With LDA, we obtain for the (11-20) facet of rhombohedral SnPbSTe in R3m, rhombohedral (8.8 Å film) a valence band maximum below the vacuum level of 4.73 eV.

With PBE, we obtain for the (10-10) surface of wurtzite AlP in P63mc (10.1 Å film) an electron affinity (EA) of 3.86 eV.

Calculations on the neutral point defect V_In (next to 4 As) in trigonal In2Ga4As5Sb in P3m1, trigonal (36-atom cell, from the pure elements) with PBEsol (remark: doubtful) yield a formation energy E_f of 2.23 eV.

Calculations on the (010) facet of orthorhombic palladium platinum germanide Pd2Pt4Ge3 in Amm2, orthorhombic (5.8 Å film) with PBE yield a surface formation energy of 1.31 J/m².

Calculations on Cu substituting for Zn in Mg5ZnO6 in P2/m (1 in 4) with MACE-MPA-0 (machine-learned potential) yield an energy of substitution of 1.85 eV.

With PBEsol, we obtain for the (010) surface of ZrTiSi4 in Amm2 (7.2 Å film) a DOS near E_F (about ±0.2 eV) of 0.652 states/eV per atom.

Calculations on the (0001) facet of C40 NbSi2 (8.8 Å film) with r2SCAN yield an electron work function of 3.99 eV. As measured, NbSi2 (P6222) has a work function of 4.2 eV.

Calculations on tetragonal PbSn4 intermetallic in I-4m2, tetragonal with PBEsol yield an enthalpy of formation of 0.08 eV/atom.

With PET-OMat-S (machine-learned potential), we obtain for the point defect Nb_Ta in hexagonal tantalum tungsten sulfide TaWS4 in P-6m2, hexagonal (under +1% of biaxial strain in the (0001) plane, 1 in 4) (remark: doubtful: it includes the strain energy of another functional's geometry) an energy of substitution of 0.11 eV.

With LDA, we obtain for a neutral Sn vacancy in SnSi5C6 in P3m1 (48-atom cell, from the pure elements) (remark: doubtful) a formation energy E_f of 4.34 eV.

Calculations on NaH3SO5 in Cc with PBE0@PBE yield a calculated maximum gap around the Fermi energy of 8.272 eV and a calculated occupied-unoccupied gap of 8.272 eV.

With LDA, we obtain for a 2D slab of trigonal PtPBr in P3m1, trigonal (1 layer) (remark: doubtful: it includes the strain energy of another functional's geometry) an enthalpy of formation of -0.35 eV/atom.

Calculations on a 2D slab of hexagonal BAs in P63/mmc, hexagonal (3 layers) with rev-vdW-DF2 yield an electron affinity (EA) of 5.05 eV.

Calculations on Sb substituting for Te (4-fold site) in a sheet of LaTe3 (1 in 24) with LDA yield a DOS near E_F (about ±0.4 eV) of 0.657 states/eV per atom.

With PBE+D3(BJ), we obtain for a 2D slab of monoclinic copper bromide CuBr2 in C2/m, monoclinic (1 layer) an average nearest-neighbor distance of 2.413 Å, a separation of the outermost nuclei along the surface normal of 2.999 Å, a lattice parameter along the a axis of 3.433 Å and a b of 7.239 Å.

Calculations on the neutral point defect W_Ta in orthorhombic Ta2W2CN3 in Cmm2, orthorhombic (32-atom cell, from the pure elements) with MACE-MPA-0 (machine-learned potential) yield a formation energy E_f of 1.23 eV.